Calculated properties

Crystal & Space group & Method & Calculated least direct gap [eV] \\
\hline
C2 F8 Si1 & C2 & HSE & 8.34 \\
Au2CmBr5 & Fddd & r2SCAN+rVV10 & 2.51 \\